Calculations on a (0001) film of HfSn2 (about 13 Å thick, with In for the outermost Sn) with PBEsol yield a mean distance to the nearest neighbour of 2.941 Å, a height between the outermost atoms of 10.37 Å and a distance from a replaced site to the nearest atom of the rest of the film of 3.052 Å.

With PBEsol, we obtain for the (100) face of PtPdSi<sub>2</sub> (Pmn2<sub>1</sub>, #31) (film thickness 5.3 Å) a mean distance to the nearest neighbour of 2.387 Å, a distance between the film's outermost nuclei of 3.379 Å and a shortest distance between two atoms of 2.368 Å.

With r2SCAN, we obtain for the (11-20) face of wurtzite MgTe (film thickness 13.7 Å) a mean distance to the nearest neighbour of 2.756 Å, a distance between the film's outermost nuclei of 11.79 Å and a shortest distance between two atoms of 2.713 Å.

Calculations on the (0001) face of hcp Cd (P6<sub>3</sub>/mmc, #194) (film thickness 15.9 Å) with PBEsol yield a mean distance to the nearest neighbour of 2.994 Å, a distance between the film's outermost nuclei of 13.26 Å and a shortest distance between two atoms of 2.994 Å.

Calculations on the (10-10) face of MgCaO<sub>2</sub> (R-3m, #166) (film thickness 3.7 Å) with PBEsol yield a mean distance to the nearest neighbour of 2.067 Å, a distance between the film's outermost nuclei of 2.458 Å and a shortest distance between two atoms of 1.984 Å.

With r²SCAN+D3(BJ), we obtain for a sheet of monoclinic As2Se3 (P21/c) (1 layer) a mean distance to the nearest neighbour of 2.397 Å, a height between the outermost atoms of 2.832 Å, a lattice constant a of 4.492 Å and a lattice constant b of 11.92 Å.

Calculations on a nanosheet of beta-GaSe (1L) with PBE+D3(BJ) yield a mean distance to the nearest neighbour of 2.462 Å, a height between the outermost atoms of 4.816 Å and a lattice constant a of 3.770 Å.

With PBEsol, we obtain for the (100) surface of D023 ZrAl3 (I4/mmm) (8.0 Å film) a mean distance to the nearest neighbour of 2.813 Å, a distance between the film's outermost nuclei of 6.268 Å and a shortest distance between two atoms of 2.775 Å.